formula  space group  system  method  remark  result
Li2SrAsH  Cmcm  -  SG4  -  lowest optical phonon at the zone centre (negative if imaginary) 65.48 cm⁻¹; mean electronic relative permittivity 7.672; long-wavelength refractive index (mean over directions) 2.770
NiAgS₄  P2/c  -  AM05  -  density of states within about 0.4 eV of the Fermi level 0.578 states/eV per atom
Y5PdAl4  P4/mmm  (110) surface, 10.0 Å film  HSE  doubtful: it includes the strain energy of another functional's geometry  surface energy 1.18 J/m²
AgZn₂AlTe₄  I4̄2m  Ga_{Al}, 1 out of 4  N12  -  substitution energy 0.01 eV
SnPtO₄  I4₁md  (110) slab, 11.6 Å thick film  HSE  -  ionization potential 7.92 eV
Y₈IrZn₂  P1̄  neutral Irᵢ, periodic cell with 33 atoms  rev-vdW-DF2  -  density of states within about 0.4 eV of the Fermi level 0.895 states/eV per atom
cinnabar-type HgSe  -  Mn_{Hg}, 1 out of 12  r²SCAN+rVV10  -  lattice constant a 4.231 Å; lattice constant c 9.793 Å; mean distance from the doped site to its 2 nearest neighbours 2.528 Å; change in volume per atom -1.696 %
MgCdZnHgS₄  I4̄  -  GGA-PBEsol  -  formation energy -0.75 eV per atom
CaAg2GaS4  I-42m  Te substituting for S, 1 in 16  DFT-LDA  doubtful: it includes the strain energy of another functional's geometry  substitution energy 1.06 eV
Y₄Zn₂SnSiN₈  Cm  -  GGA-PBEsol  doubtful: the cell and its end members may not have kept one structure  energy of mixing from Y2ZnSnN4 and Y2ZnSiN4 in the Pm structure -2.777 meV/atom
MnFeAs  P6̄2m  P_{As} (next to 6 Fe and 3 Mn), 1 out of 9  GGA-PBEsol  -  lattice constant a 6.169 Å; lattice constant c 3.341 Å; mean distance from the doped site to its 9 nearest neighbours 2.287 Å; change in volume per atom -1.467 %
Zr₂PdAl  -  slab model of the (110) surface, roughly 11 angstroms thick  HSE  -  work function 3.88 eV